DFT results

- a Ga dangling bond (backed by two As and one O) near the interface of Al2O3 on Ga-terminated GaAs(001), 0.8 Å into the GaAs from interface 1, the upper cation-terminated (001) face of GaAs against Al2O3, total charge 0, reaction: Ga• + H2O → Ga-OH + H: DFT-HSE06 (remark: one path at one site in one model; the released atom ends up bonded, not free; an end point may not be fully relaxed; the products have a lower arrangement; not checked against measurements) energy of the final state relative to the neutral dangling bond alone and H2O in the gas 0.21 eV
- NbRh3 (#194), (0001) single crystal, transport along [11-20], fully diffuse surface scattering (p = 0): r2SCAN + a Boltzmann size-effect model (remark: not checked against measurements; its bulk resistivity comes from a calculation that missed its lab check) thin-film resistivity at 295 K (5 nm thick) 18.6 μΩ cm, thin-film resistivity at 295 K (10 nm thick) 15.2 μΩ cm, thin-film resistivity at 295 K (20 nm thick) 13.3 μΩ cm
- Si-O bond-breaking step in the wet etch of Si(CH3)(OH)2-OSiH3 (cluster model of an organosilicate low-k dielectric) by aqueous OH⁻ with N(CH3)4⁺, associative mechanism, 3 additional explicit waters, preformed etchant complex at 1 mol/L: r2SCAN-D4/SMD//B3LYP-D4 (remark: this method missed its lab check) Gibbs energy of the reactant complex relative to the separated reactants (25 °C) -21.6 kJ/mol, Gibbs energy of the first transition state relative to the separated reactants (Si-O forms, 25 °C) 41.1 kJ/mol, Gibbs energy of the intermediate relative to the separated reactants (adduct, 25 °C) 28.1 kJ/mol, Gibbs energy of the second transition state relative to the separated reactants (Si-O breaks, 25 °C) 32.5 kJ/mol, Gibbs energy of the product complex relative to the separated reactants (25 °C) -32.4 kJ/mol
- wurtzite Al0.75Sc0.25N with 8.33% Y on the cation sublattice, (0001) film, +2% epitaxial strain, one Al32Sc12Y4N48 SQS supercell: DFT (LDA) (remark: not checked against measurements) lattice constant a 3.331 Å, lattice constant c 4.824 Å
- H-terminated Si(110) except at the reaction site, reaction Br* + H* → HBr(g) (recombinative desorption) at two top atoms that surface each other across a trough (Ge-Br and Ge-H), slab model with a 1.25 nm² lateral cell: HSE06-D3(BJ)//r2SCAN+rVV10 (remark: not checked against measurements) reaction energy (to the separated products) 2.67 eV
- polar orthorhombic hafnium(IV) oxide (#29), titanium substitutional on hafnium (TiHf), lowest-energy configuration for each charge state: DD-r2SCAN (remark: the supercell may bias an open shell's anisotropy; not checked against measurements) lowest principal value of the elastic dipole (positive if it expands the crystal) (charge -1, Fermi level at the valence band top) -3.0 eV, middle principal value of the elastic dipole (positive if it expands the crystal) (charge -1, Fermi level at the valence band top) -1.7 eV, highest principal value of the elastic dipole (positive if it expands the crystal) (charge -1, Fermi level at the valence band top) 0.5 eV
- beta-trisilicon tetranitride, antimony substitutional on nitrogen (SbN), nitrogen site having 3 silicon neighbours, mean distance 1.74 Å, excess of spin-up over spin-down worth 0 μB at charge 0 and 1 μB at charge -1: HISS (remark: it has rearranged away from the named sites; one charge is never the lowest (negative U); such values missed their lab check) relaxation energy (charge 0, from the geometry of charge -1) 1.81 eV, Huang Rhys factor (charge 0, from the geometry of charge -1) 35, effective phonon energy (charge 0, along the 0/-1 configuration coordinate) 48 meV, relaxation energy (charge -1, from the geometry of charge 0) 1.23 eV, Huang Rhys factor (charge -1, from the geometry of charge 0) 22, effective phonon energy (charge -1, along the 0/-1 configuration coordinate) 50 meV
- single Mo atom adsorbed on Ta(100): transition-state theory on PBEsol (remark: the same calculation in r2SCAN+rVV10 missed its lab check on barriers; the prefactor is assumed, and may be tenfold off) rate per path of hopping in the easiest direction (25 °C) 1.2e-11 s⁻¹, rate per path of hopping in the easiest direction (100 °C) 9e-07 s⁻¹, rate per path of hopping in the easiest direction (250 °C) 0.34 s⁻¹, rate per path of hopping in the easiest direction (400 °C) 450 s⁻¹
- wurtzite ZnO with 33.3% Be on the cation sublattice, zero pressure, one Zn32Be16O48 SQS: DFT (LDA) (remark: not checked against measurements) electromechanical coupling kt² 4.4 %
- amorphous SiO2 with 4.1 OH per 100 Å² of surface, reaction Ru(dmbd)(CO)3 → Ru(dmbd)(CO)2* + CO (Ru(dmbd)(CO)3 = tricarbonyl(2,3-dimethylbutadiene)ruthenium) at a full inhibitor layer of bis(dimethylamino)dimethylsilane (bound by SiMe2(NMe2)2 + H* → SiC4H12N* + C2H7N; 2.1 per nm²), 1.45 nm² of surface per supercell: rev-vdW-DF2//r2SCAN+rVV10 (remark: not checked against measurements; one patch of a glass that a learned potential made; the slab has a lower form) transition-state energy (relative to the separated reactants) 1.65 eV, activation barrier (from the adsorbed state) 2.33 eV, reaction energy (from the separated reactants to the adsorbed products) 1.43 eV, reaction energy (from the separated reactants to the separated products) 1.58 eV
- amorphous In-Zn oxide (In:Zn = 1:5), O atom (bonded to 4 Zn; 3.43 Å from the defect) at interstitial H (charge -1; as H on metal; nearest metals Zn at 1.6 Å, Zn at 1.7 Å, Zn at 2.7 Å, Zn at 2.8 Å and In at 2.8 Å): LAK on r2SCAN geometries (remark: such values missed their lab check; a learned potential made the glass; usually not the lowest form at this charge) quadrupole coupling C_Q of ¹⁷O 1.98 MHz
- the gas-phase dissociative electron attachment e⁻ + HNEtMe → NEtMe + H⁻, parent molecule: ethylmethylamine: r2SCAN-D4//ωB97X-D3(BJ) (remark: not checked against measurements) thermochemical threshold energy at 0 K 3.01 eV
- sinoite (disilicon dinitride oxide), antimony substitutional on silicon (SbSi), charge +1, atom: Si with 1 O at 1.62 Å and 3 N at 1.70 to 1.74 Å, 3.1 Å from the defect: HSE06 ΔSCF on r2SCAN geometries (remark: such values missed their lab check; the frozen core may make Si's shifts 10 to 20% too large) core-level Si 2p binding-energy shift (relative to the perfect crystal) 0.80 eV
- O vacancy in amorphous In–Zn–O with a cation ratio In:Zn of 1:3, average over 7 sites, each O site surrounded by 2 In + 2 Zn: DFT-HSE06 (remark: a learned potential made the glass; probably too shallow; leaves out levels buried in the valence band; some of its traps are shallow in r2SCAN, and may ionise in a larger cell) filled Kohn-Sham defect level relative to the conduction band minimum (charge 0) -0.84 eV
- indium gallium zinc oxide (#10), defect pair of an aluminum substitutional on zinc and a nitrogen substitutional on oxygen (AlZn–NO), Ga and Zn ordered in rows, charge +1, spin 1/2, on the O site with 2 Ga and 2 Zn at a mean 2.03 Å, about Cs symmetry, nucleus: Ga with 4 O at 1.87 to 2.17 Å and 1 N at 1.96 Å, 1.96 Å from the atom with the most spin, mean of 2 alike: DFT-HSE06 (remark: the isotropic part lacks core polarization) isotropic ⁶⁹Ga hyperfine coupling a -110 MHz, axial ⁶⁹Ga hyperfine coupling b (A∥ = a + 2b) -1.52 MHz
- one Ir atom on free-standing graphene with a Stone-Wales defect, relaxed adsorption geometry: r2SCAN+rVV10 (remark: the atom heals the defect) Bader charge of Ir 0.58 e, Hirshfeld moment of Ir 0.31 μB, net spin moment 1 μB, shortest Ir-C distance 1.91 Å